First-principles data

When tin monoxide (No. 87) is calculated with r2SCAN+rVV10, the energy offset between the first and second valence bands is 0.99 eV. When Tl2SrBe2F8 (No. 5) is calculated with r2SCAN+rVV10, the energy offset between the first and second valence bands is 0.21 eV. We ran DFT (r2SCAN) on AgGa(SO4)2 (C2/m) and found that its energy offset between the first and second valence bands is 0.17 eV. We ran r2SCAN+rVV10 on Ca3LaBi3 (P213) and found that its energy offset between the first and second valence bands is 0.00 eV. We ran r2SCAN+rVV10 on ZrS2 (P63mc) and found that its energy offset between the first and second valence bands is 0.07 eV. When Ca5PbS6 (No. 12) is calculated with DFT (r2SCAN), the energy offset between the first and second valence bands is 0.39 eV. We ran DFT (r2SCAN) on KBe2H5 (No. 5) and found that its energy offset between the first and second valence bands is 1.00 eV. We ran DFT (r2SCAN) on TlPb2BrF4 (P4/mmm) and found that its energy offset between the first and second valence bands is 0.25 eV. We ran DFT (r2SCAN) on RbKHfO3 (C2/c) and found that its energy offset between the first and second valence bands is 0.03 eV. We ran r2SCAN+rVV10 on Sn3Te2I2 (No. 12) and found that its energy offset between the first and second valence bands is 0.61 eV. We ran r2SCAN+rVV10 on rhombohedral SbI3 (R-3) and found that its energy offset between the first and second valence bands is 0.12 eV. When CsRb(SeH)2 (Pm) is calculated with r2SCAN+rVV10, the energy offset between the first and second valence bands is 0.00 eV.